Simulation summary

With binary-encounter-Bethe (BEB) theory on G0W0 levels//ωB97X-D3(BJ), we obtain for gaseous MnCp (name: (cyclopentadienyl)manganese) (remark: not checked against measurements) a total ionization cross section at an incident electron energy of 50 eV of 15.2 Å², a total ionization cross section at an incident electron energy of 70 eV of 15.9 Å², a total ionization cross section at an incident electron energy of 100 eV of 15.4 Å², a total ionization cross section at an incident electron energy of 200 eV of 12.4 Å², a total ionization cross section at an incident electron energy of 500 eV of 7.45 Å² and a total ionization cross section at an incident electron energy of 1000 eV of 4.57 Å².
Calculations on an O atom (neighbours Ga at 1.80 Å (which has 4 O), Ga at 1.91 Å (6 O), Ga at 1.94 Å (6 O)) in amorphous In-Ga mixed oxide with a molar In-to-Ga ratio of 1:5 (quenched, defect-free, sample ID 2, 1 eV broadening applied, energy calibrant: measured ZnO peak) with r2SCAN with half a core hole (remark: such values missed their lab check; a learned potential made the glass) yield an E$_{onset}$ (O K-edge, σ = 0.25 Mb) of 533.09 eV, a centre of gravity of the oxygen K-edge X-ray absorption spectrum over 528–548 eV of 539.65 eV, a X-ray absorption peak energy E$_{p}$ (O K edge, 1st of 2 peaks) of 534.9 eV and an O K-edge photoabsorption peak location (no. 2 of 2) of 540.5 eV.
With r2SCAN+rVV10, we obtain for the etch step (*NH)2(*O)Si(OH) + HF(g) → (*NH)2SiF(OH) + *OH (HF breaking the Si-O back bond, with a neighbouring group of the surface as the proton's relay) on amorphous Si$_{2}$N$_{2}$O surface with 1.7 NH$_{2}$/nm², 3.4 OH/nm² and 3.4 NH/nm² (cleavage of the 1.66 Å bond of the Si initially coordinated by O at 1.62 and 1.66 Å and N at 1.70 and 1.73 Å, cell area 1.18 nm²) (remark: not checked against measurements; one patch of a glass that a learned potential made; one site of one small amorphous model; the surface is metastable, as it has a lower form) an E$_{ads}$ of the reactant (negative if bound) of -0.87 eV.
Calculations on a Ga atom (bonded to 5 O; 2.71 Å from the defect) at interstitial H (charge -1; as a hydroxyl; nearest metals Ga at 2.4 Å, Ga at 2.6 Å, Zn at 2.6 Å, Ga at 2.7 Å and Zn at 2.9 Å) in amorphous Ga-Zn mixed oxide with a molar Ga-to-Zn ratio of 5:1 with HSE06 on r2SCAN geometries (remark: such values missed their lab check; a learned potential made the glass; metals trap two of the electrons; includes a lasting rearrangement of the glass) yield a ⁷¹Ga quadrupolar coupling constant C_Q of -26.8 MHz.
With PBEsol ΔSCF on r2SCAN+rVV10 geometries, we obtain for a surface Zr atom (bonded to 6 O, and to I of the adsorbate; 1.5 Å below the adsorbate-free surface's top heavy atom) beside intact adsorbed SiH2I2 on hydroxyl-covered monoclinic ZrO$_{2}$($\bar{1}$11) with a bridging OH density of 4.5 × 10¹⁴ cm⁻² (coverage = 0.75/nm2) (remark: its lab check passed, but had no case like this; its calibration, in a metal, may not carry over; at best metastable, as a reacted form is lower; a bond of the surface opens; less sure for a transition metal in a compound) a Zr 3d5/2 BE (vs. E$_{vac}$ of the adsorbate-free surface, one-point calibration to experiment) of 185.84 eV.
With harmonic transition-state theory on RPBE//rev-vdW-DF2, we obtain for the reaction AlH3(N(CH3)3)* → AlH2(N(CH3)3)* + H* on Rh(111) precovered with 2.5 Me-amd per nm² (1.57 nm² cell, Me-amd: N,N'-dimethylacetamidinate) (remark: may be too fast, as any rise to the separated fragments isn't counted) a log10 of the reactive sticking probability at 300 °C, assuming no blocking by the layer of 0.0.
With PBEsol ΔSCF on r2SCAN+rVV10 geometries, we obtain for an O atom (in C6H15O6Si; bonded to H and O; accepting an H bond from O, donating an H bond to O) of the adsorbed product of the step O-Si(OEt)3* + O3 → O-Si(OEt)2(OCHMe-OOOH)* (earlier: Si(OEt)4 binds at O-H and loses OEt as EtOH) on (101)-oriented α-cristobalite SiO$_{2}$ with a single-silanol surface concentration of 4.9 × 10¹⁴ cm⁻² (coverage = 0.61/nm2) (remark: its lab check passed, but had no case like this; the product may have lower forms; less sure, as electrons probably drifted into a level that the hole pulls down) an O 1s BE (vs. E$_{vac}$ of the adsorbate-free surface, one-point calibration to experiment) of 540.09 eV and an O 1s binding energy shift relative to the substrate peak of 2.15 eV.
With r2SCAN molecular dynamics, we obtain for one impact of a neutral 50 eV Kr atom on Si(100)-(2×1), with one Cl on each dimer atom (incident along the normal, on a line that passes 1.91 Å from Si 1.2 Å below the top and 0.14 Å from Si 2.5 Å below the top, slab at 0 K) (remark: the slab is thin for this impact; one trajectory, not a mean) a max. Kr depth relative to the highest host atom (positive below, negative above) of 5.60 angstrom.
Calculations on Ag$_{Ga}$ in zinc-blende AsGa (F$\bar{4}$3m) (charge -1, spin 1/2, about C1 symmetry, nucleus: As with 3 Ga at 2.40 to 2.43 Å and 1 Ag at 2.51 Å, 4.09 Å from the atom with the most spin) with DFT-HSE06 (remark: sensitive to the k-mesh) yield a quadrupole coupling constant e²qQ/h of ⁷⁵As of -79.7 MHz, a quadrupolar asymmetry parameter η$_{Q}$ of 0.19, an integrated spin magnetization in the atom's Voronoi volume of 0.054 electrons, a N$_{s}$↑ − N$_{s}$↓ in the atom's PAW sphere of 0.001 electrons, a PAW-sphere p spin population of the atom of 0.029 electrons and a d contribution to the site's PAW-sphere spin magnetisation of 0.001 electrons.
Calculations on La on Hf's site next to La on Hf's site in monoclinic HfO2 (P21/c) (charge -1, spin 1/2, about C1 symmetry, nucleus: O with 2 Hf at 2.08 to 2.12 Å and 2 La at 2.38 to 2.39 Å, 2.52 Å from the atom with the most spin) with DD-PBE0 on HSE06 geometries (remark: this charge is never the stable one) yield an isotropic hyperfine parameter a for ¹⁷O of -5.90 MHz, a ¹⁷O dipolar hyperfine coupling T (A∥ = a$_{iso}$ + 2T) of -8.36 MHz and an integrated spin magnetization in the atom's Voronoi volume of 0.045 electrons.
With PBEsol on r2SCAN geometries, we obtain for Pt on Ta's site in amorphous Ta39Al14N47 (mean over sites) (remark: not checked against measurements; a learned potential made the glass) an energy of substitution with Pt and Ta chemical potentials taken from the bulk elements of 1.67 eV.
With optB88-vdW//rev-vdW-DF2, we obtain for the reaction SiH2Cl2* → SiH2Cl* + Cl* on Si-terminated PtSi(011) (axes b < a < c) precovered with 3.8 CH3 per nm² (surface cell area 1.58 nm²) (remark: the same calculation in rev-vdW-DF2 missed its lab check on clean surfaces' barriers) an intrinsic activation energy of the surface step, from the adsorbed reactant of 0.46 eV, a reverse barrier referenced to the products adsorbed separately of 1.81 eV, an E$_{a}$,app (from the gas-phase reactant) of -0.07 eV and a transition-state destabilization relative to the clean surface, both energies referenced to the gas (positive = less stable) of -0.13 eV.